Simulation summary

CaGa4 (I4/mmm), (100) surface, 8.6 Å film by DFT (PBEsol) -> electronic density of states near the Fermi level (within about 0.2 eV) 0.394 states/eV per atom
YScPd2 (P4/mmm), (110) slab, thickness t = 9.5 Å by DFT-LDA -> work function Φ 3.5 eV
Y2ZnO4 (C2/m), Ga substituting for Zn, 1 in 4 by WC -> net spin magnetic moment per cell 0.999 Bohr magnetons, maximum site-projected spin moment 0.296 Bohr magnetons
Mg3Zn2In (P4/mmm), (110) slab, thickness t = 9.2 Å by MS-B86bl (remark: doubtful: it includes the strain energy of another functional's geometry) -> specific surface energy 0.7 J/m^2
La6IrCoPt2 (R3) by AM05 -> electronic density of states near the Fermi level (within about 0.4 eV) 0.776 states/eV per atom
CsMnO6At (P312) by revM06 (remark: doubtful) -> calculated maximum bandgap in the neighbourhood of the Fermi energy 4.064 eV
MgSc2CSn (P2/m) by hybrid DFT (HSE06) -> electronic density of states near the Fermi level (within about 0.4 eV) 0.094 states/eV per atom
BaTiV2O8 (P-3m1), (10-10) surface, 9.5 Å film by vdW-DF3-opt1 -> E_vac − E_VBM 7.4 eV
La4GeAs2 (I-42d), Bi_Ge defect, on 1 of 4 sublattice sites by DFT-LDA -> electronic density of states near the Fermi level (within about 0.4 eV) 0.784 states/eV per atom
Ni3Au2Zn3 (P-4m2) by PET-OMat-S (machine-learned potential) -> G_Hill 38.63 GPa, Hill-averaged Young's modulus 106.1 GPa, second-order elastic constant C11 174.9 GPa, second-order elastic constant C12 125.2 GPa, second-order elastic constant C13 122.9 GPa, second-order elastic constant C33 165.7 GPa
SrMgIn3 (I-4m2), (100) slab, thickness t = 7.0 Å by SCAN+rVV10 -> work function Φ 3.9 eV
Hf3TiN4 (P4/mmm), neutral Ti-on-Hf antisite (site 2 of 2), 32-atom cell, from the pure elements by hybrid DFT (HSE06) (remark: doubtful: it includes the strain energy of another functional's geometry) -> E_form 0.1 eV